compound, symmetry, system, method, remark, result
H atom adsorbed on the amorphous InGaZnO4 surface at 6.9 OH/nm², -, adsorbate surface density 0.86 × 10¹⁸ m⁻², r²SCAN+rVV10, "a self-trapped state could be lower; the gap nearly closes, so it's sensitive to the cell and method; one small patch, and a learned potential made the glass; the surface is metastable, as it has a lower form; a bond of the surface opens", net Bader charge of the adsorbate 0.56 e; change in vacuum level on adsorption -0.65 eV; absolute Hirshfeld spin moment of the adsorbate 0.00 μ_B
aluminum nitride (AlN), No. 186, "B4 structure, tensile axis ∥ [2-1-10], uniaxial stress state", r2SCAN meta-GGA, -, interatomic distance of the most elongated Al-N neighbor pair at 0% strain in tension 1.887 Å; interatomic distance of the most elongated Al-N neighbor pair at 1% strain in tension 1.893 Å; interatomic distance of the most elongated Al-N neighbor pair at 2.5% strain in tension 1.901 Å; interatomic distance of the most elongated Al-N neighbor pair at 5% strain in tension 1.917 Å; interatomic distance of the most elongated Al-N neighbor pair at 7.5% strain in tension 1.933 Å; interatomic distance of the most elongated Al-N neighbor pair at 10% strain in tension 1.950 Å
"free-standing HfO2 slab (parent phase: tetragonal P42/nmc, orientation: (112), cation layers: 8)", -, "HCl adsorbed on both surfaces at 1 per 36 Å² each, indexed to lattice parameters 3.6, 3.6 and 5.2 Å", one-shot HSE06 on r²SCAN+rVV10 orbitals and geometries, this method missed its lab check; it may have no barrier to the lower form; sensitive to the arrangement of H; only metastable; the k-mesh can miss a band edge, bulk-referenced ionization potential (average of the two surfaces) 9.57 eV
pristine Mo(110), -, "reaction [C4H10O3P]* + Mo(cht)(CO)3 → [C4H10O3P]Mo(cht)(CO)2* + CO (Mo(cht)(CO)3 = tricarbonyl(cycloheptatriene)molybdenum) at a full inhibitor layer of butylphosphonic acid (bound by BuPO3H2 → PC4H10O3* + ½ H2; 5.9 per nm²), cell footprint 1.54 nm², gas pressure set to 10 Pa", transition-state theory on rev-vdW-DF2//r²SCAN+rVV10, "not checked against measurements; from a constrained structure, not a true saddle; the final products' energy is unknown; with estimated vibrations", "log₁₀ of the net reaction rate per surface site (s⁻¹) at 150 °C, side reactions ignored -85.3; log₁₀ of the net reaction rate per surface site (s⁻¹) at 250 °C, side reactions ignored -69.8; log₁₀ of the net reaction rate per surface site (s⁻¹) at 350 °C, side reactions ignored -59.3"
amorphous SiO2 with 4.1 OH per nm², -, "bis(cyclopentadienyl)dimethylhafnium adsorbed on a full inhibitor layer of (dimethylamino)trimethylsilane (bound by SiMe3(NMe2) + H* → SiC3H9* + C2H7N; 2.8 per nm²), 1.45 nm² cell", r²SCAN+rVV10, one patch of a glass that a learned potential made; the slab has a lower form, closest-contact distance r_min from adsorbate H to inhibitor H 2.26 Å; height of the precursor Hf atom above the topmost heavy atom of the undisturbed layer 2.3 Å; net Bader charge of the adsorbed molecule 0.01 e
"bare Si(100), with buckled dimers (p(2×2))", -, "band of the N-C stretch of CH3 bonded to N (mixed with the rock of CH3 bonded to N; N-C stretch of CH2 bonded to C and N; the higher in wavenumber of 2 such; one mode per cell) at the reacting site after the step Hf(NEtMe)4 → Hf(NEtMe)3* + NEtMe*, 1.2 nm² cell", rev-vdW-DF2, not checked against measurements; the product may have lower forms, surface-normal component of the infrared intensity per cell 5.6 km/mol
atomic F adsorbed on amorphous Ta2O5 with 4.7 OH per nm², -, coverage 0.79 per nm², r²SCAN+rVV10, "one small patch, and a learned potential made the glass; the surface is metastable, as it has a lower form", shortest F_ads–Ta_surf bond distance 1.91 Å
nickel–silver neutral-atom pair in isolation, -, "stationary Ag atom bombarded by Ni at the stated lab energy, classical treatment, repulsive wall only, lowest state found", scalar-relativistic r²SCAN, not checked against measurements, cross-section for nuclear stopping at an energy of 154 eV 291 eV Å²; cross-section for nuclear stopping at an energy of 463 eV 549 eV Å²; cross-section for nuclear stopping at an energy of 1544 eV 1000 eV Å²; cross-section for nuclear stopping at an energy of 4632 eV 1640 eV Å²